First-principles data

Task: estimate the HSE06 ΔSCF on r2SCAN+rVV10 geometries result for a surface Al atom (bonded to 3 N, and to Cl of the adsorbate; level with the adsorbate-free surface's top heavy atom; Al-N 1.79 to 1.90 Å, Al-adsorbate Cl 2.26 Å; one of 2 alike) beside the adsorbed product of the step TiCl4 → TiCl3* + Cl* on clean AlN(101̄0) (surface coverage 1.08 nm⁻²) (remark: its lab check passed, but had no case like this; its calibration, in a metal, may not carry over; the product may have lower forms).
Answer: E_B(Al 2p3/2) (adsorbate-free surface E_vac = 0, calibrated to one experimental line) 77.80 eV

Q: What does HSE06 ΔSCF on r2SCAN+rVV10 geometries give for a surface Al atom (bonded to 4 O, and to N of the adsorbate; 1.6 Å below the adsorbate-free surface's top heavy atom) beside intact adsorbed pyridine on hydroxyl-terminated alpha-Al₂O₃(0001) with 5.1 terminal and 5.1 bridging OH groups per square nanometer (surface coverage 0.73 nm⁻²) (remark: its calibration, in a metal, may not carry over; a bond of the surface opens)?
A: The E_B(Al 2p3/2) (adsorbate-free surface E_vac = 0, calibrated to one experimental line) is 80.17 eV.